Cs7Lu3Ga4HfO16 [P-4] by r2SCANh => net spin moment 0.0 μ_B/atom
Ga2VO4 [Imma] by DFT-r2SCAN => mass density 5.80 g cm⁻³, ΔE vs. competing phases 73 meV atom⁻¹, cohesive energy per atom 5.24 eV per atom, electronic DOS g(E_F) 0.11 per eV per atom
Sr2BiO4 [Pbam, #55] by DFT-r2SCAN => net spin moment 0.0 μ_B/atom
Rb3AsTe3 [C2/c] by r2SCAN+rVV10 => volume 40 Å³ per atom
(210)-oriented ordered In0.25Ga0.75N surface [P-43m, #215] by r2SCAN+rVV10 (remark: may be polar) => surface energy per unit area 2.5 J/m²
Li2PdAu [Fm-3m] by DFT-r2SCAN => electron-phonon resistivity at 300 K 4 uOhm cm
MgPd4Au3 [I4/mmm, #139] by DFT-r2SCAN => electrical resistivity of a square nanowire 8 nm wide at room temperature (r2SCAN) 23.9 uOhm cm
Ti3Sn2O10 [Pbcn, #60] by DFT-r2SCAN => mass density 5.30 g cm⁻³, cohesive energy per atom 5.99 eV per atom
NdZn3Sn [I4mm, #107] by DFT-r2SCAN => formation enthalpy -0.5 eV per atom
zincblende MgS, temperature: 300, grain: 20 by r2SCAN+rVV10 => κ_L along the highest-κ direction at room temperature (r2SCAN, BTE) 42.03 W/(m K), r2SCAN-BTE orientationally averaged lattice thermal conductivity at room temperature in the isotopically pure limit 44.42 W/(m K), proportion of heat-carrying phonon scattering due to four-phonon interactions in an r2SCAN BTE calculation at room temperature 11.8 %, Λ_50 at room temperature (phonon BTE, r2SCAN) 62.1 nm, r2SCAN phonon thermal conductivity in the a direction at room temperature from Boltzmann transport theory 42.03 W/(m K), phonon thermal conductivity along b at room temperature from r²SCAN Boltzmann transport calculations 42.03 W/(m K)
Cd2OSe [I-42d], (102) surface by DFT-r2SCAN => surface energy per unit area 0.5 J/m²
Ba4PtSb2 [I-42d] by r2SCAN+rVV10 => calculated band-gap energy 0.6 eV